Within HSE06 on r2SCAN+rVV10 geometries, wurtzite GaN with Sc on 8.33% of the cation sites (stress-free, one quasi-random Ga44Sc4N48 cell, uniform polarization reversal through the layered hexagonal structure) is found to have a theoretical bandgap energy (at the transition state) of 2.8 eV. Within rev-vdW-DF2, an adlayer of atomic Ti on Si/Ti-terminated C54-TiSi2(131) (axes a < b < c) (1.11 nm² cell) (remark: the program warned about an electronic state) is found to have a work function for an areal density of 16.3 adsorbates per nm² of 3.88 eV and an average Bader charge per adsorbate at a coverage of 16.3 nm⁻² of 0.21 e. Within DFT-r2SCAN, O-site As (As(O)) in MgO (charge -1) is found to have a distance between As and its 6 nearest Mg neighbours of 2.29 Å and a stretching force constant between arsenic and each of its 6 nearest magnesium atoms of 10.9 eV/Å². Within r2SCAN+rVV10, a 4-atom palladium cluster on oxygen-covered Ru(0001) (1/4 monolayer, hcp hollows, 2×2) (lowest form found, unreacted with the surface) (remark: this method missed its lab check; a larger cell may hold a lower, longer shape; rests on an intact structure that is metastable against reacting with the surface; the slab's magnetism may be an artefact) is found to have a per-atom dissociation energy of the supported cluster into isolated adatoms of 0.18 eV, a reaction energy for cluster(N) → cluster(N−1) + isolated adatom, all adsorbed of 0.25 eV, a cohesive energy per atom of the adsorbed cluster, including its bonding to the surface, vs. free atoms (positive = bound) of 3.88 eV and a splitting energy into 2-atom + 2-atom adsorbed clusters of 0.58 eV. monoclinic (P21/c) HfO2 with Sc on 12.5% of the cation sites and compensating vacancies on 3.12% of the O sites (stress-free, one quasi-random Hf28Sc4O62 cell) was studied in r2SCAN+rVV10, where its effective coordination number of Sc equals 6.1, its average bond length of Sc equals 2.120 Å, its effective coordination number of Hf equals 6.6, its average bond length of Hf equals 2.119 Å, its effective coordination number of O equals 3.4 and its average bond length of O equals 2.120 Å. Within PBE0-D3(BJ)//ωB97X-D3(BJ), the gas-phase ion-pair formation e⁻ + GeEtCl2 → GeEtCl⁺ + Cl⁻ + e⁻ (remark: not checked against measurements) is found to have a thermodynamic energy threshold E_thr at 0 K of 7.60 eV. An O atom (bonded to C and Al, and to Si of the surface) of intact adsorbed AlMe2(OiPr) on amorphous SiO2 with 4.1 OH per nm² (coverage 0.69 per nm²) was studied in PBEsol ΔSCF on r2SCAN+rVV10 geometries (remark: not checked against measurements; one small patch, and a learned potential made the glass; the surface is metastable, as it has a lower form; at best metastable, as a reacted form is lower), where its O 1s BE shift (ref. O bound to C and Al in DMAI vapor) equals 1.81 eV. Within RPBE, diffusion of the Sc vacancy along the coincidence interface of Al3Sc(111) with N-terminated TiN(111) (matched at 1:4 surface cells, rotated by 0°, TiN strained by -3.4% and -3.4%) (remark: the same calculation in r2SCAN missed its lab check; an idealized interface) is found to have a segregation energy referenced to the identical defect in bulk Al3Sc (negative values favor segregation) of -0.44 eV.